DFT results

Task: estimate the GGA-PBEsol result for TaNb3Co12 (Pmm2).
Answer: DOS near EF (about ±0.4 eV) 1.076 states/eV per atom

Q: What does GGA-PBE give for Ru2Co3AgAl6 (P-3m1)?
A: The DOS near EF (about ±0.4 eV) is 0.469 states/eV per atom, the spin polarization P close to the Fermi level is -4.83 % and the largest local magnetic moment (spin contribution) is 0.558 μ_B.

Task: estimate the GGA-PBE result for HfNbTi2O8 (P-4m2) (remark: doubtful).
Answer: DOS near EF (about ±0.4 eV) 0.339 states/eV per atom and spin polarization P close to the Fermi level 68.26 %

Task: estimate the optB86b-vdW result for SnSi5C4Ge2 (P3m1).
Answer: DOS near EF (about ±0.4 eV) 0.205 states/eV per atom

Q: What does rev-vdW-DF2 give for Ge3Si5C5Sn3 (P3m1) (uniaxially strained by +2% along [1-100])?
A: The DOS near EF (about ±0.4 eV) is 0.151 states/eV per atom, the ΔE vs. the undeformed cell is 2.276 meV atom⁻¹ and the σ_uniaxial (tensile > 0) is 2.740 GPa.

Task: estimate the GGA-PBEsol result for hexagonal copper(II) selenide (under an applied pressure of 10 GPa).
Answer: DOS near EF (about ±0.4 eV) 0.288 states/eV per atom

Task: estimate the GGA-PBE result for CdCuW2O8 (P2) (remark: doubtful).
Answer: DOS near EF (about ±0.4 eV) 0.330 states/eV per atom

Q: What does rVV10 give for Re4S3Te5 (P3m1)?
A: The DOS near EF (about ±0.4 eV) is 0.837 states/eV per atom, the arithmetic mean of the Voigt and Reuss shear moduli is 17.38 GPa, the E_VRH is 45.45 GPa, the second-order elastic constant C11 is 77.03 GPa, the second-order elastic constant C12 is 12.62 GPa and the second-order elastic constant C13 is 29.85 GPa.

Q: What does GGA-PBE give for SiC (Pmm2) (+4.5% biaxial strain in the (100) plane)?
A: The DOS near EF (about ±0.4 eV) is 0.180 states/eV per atom.

Task: estimate the r2SCAN+D3(BJ) result for GaNbTe4 (P2/m).
Answer: DOS near EF (about ±0.4 eV) 0.461 states/eV per atom

Q: What does MS2 give for HfW5N6 (C2/m)?
A: The DOS near EF (about ±0.4 eV) is 0.405 states/eV per atom.

Task: estimate the GGA-PBEsol result for Li2SrTa2Se7 (I4/mmm) (cell parameters taken from Li2SrTa2S7).
Answer: DOS near EF (about ±0.4 eV) 0.227 states/eV per atom

Task: estimate the GGA-PBEsol result for In5BN3P3 (Cm).
Answer: DOS near EF (about ±0.4 eV) 0.135 states/eV per atom

Q: What does r2SCAN meta-GGA give for HfZrNb2O8 (Pmm2) (+2.25% biaxial strain in the (001) plane, other dimensions held) (remark: doubtful: the average over energy may be far from the value at the Fermi level itself, and can even change the other way)?
A: The DOS near EF (about ±0.4 eV) is 0.494 states/eV per atom.

Q: What does GGA-PBEsol give for TaNbO4 (P2_1/c)?
A: The DOS near EF (about ±0.4 eV) is 0.436 states/eV per atom.

Q: What does GGA-PBE give for Nb4C3Hf (P6_3/mmc)?
A: The DOS near EF (about ±0.4 eV) is 0.560 states/eV per atom.

Task: estimate the AM05 result for La2PtIn5Ga5 (I-4m2).
Answer: DOS near EF (about ±0.4 eV) 0.362 states/eV per atom

Q: What does GGA-PBEsol give for Al3O4 (Imma)?
A: The DOS near EF (about ±0.4 eV) is 0.176 states/eV per atom.

Q: What does DFT-LDA give for Ti3Nb3Al2C4 (P3m1) (+1% isotropic strain within the (0001) plane)?
A: The DOS near EF (about ±0.4 eV) is 0.327 states/eV per atom.

Task: estimate the GGA-PBE result for RhCu3Al8 (C2).
Answer: DOS near EF (about ±0.4 eV) 0.363 states/eV per atom

Task: estimate the GGA-PBE result for SiMo4Ge7 (Pm) (-0.5% biaxial strain in the (001) plane).
Answer: DOS near EF (about ±0.4 eV) 0.148 states/eV per atom, ΔE vs. the undeformed cell 0.875 meV atom⁻¹ and direction-averaged in-plane stress σip (positive for tension) -1.738 GPa

Task: estimate the GGA-PBEsol result for cobalt aluminide (R-3m) (without spin polarization).
Answer: DOS near EF (about ±0.4 eV) 1.101 states/eV per atom

Task: estimate the r2SCAN meta-GGA result for HfZr5N6 (Cm) (-2.4% biaxial strain in the (001) plane).
Answer: DOS near EF (about ±0.4 eV) 0.228 states/eV per atom

Q: What does r2SCAN meta-GGA give for NbW2MoSe8 (Imm2) (remark: doubtful)?
A: The DOS near EF (about ±0.4 eV) is 0.267 states/eV per atom.